Calculated properties

crystal; space group; case; theory; remark; result
(0001) Rh₃Ga₂Al₂ surface; R-3m; 13.5 Å slab; PET-OMat-S (machine-learned potential); -; surface energy 1.01 J/m2
SnPbGe6Se6Te2; Pm; -; rMS-RPBEl; doubtful: it includes the strain energy of another functional's geometry; energy of formation -0.15 eV/atom